First-principles data

4H-SiC in P63mc (started as P63mc) was studied in LAK (remark: doubtful: it includes the strain energy of another functional's geometry), where its structural energy difference relative to the R3m form equals 0.32 meV/atom.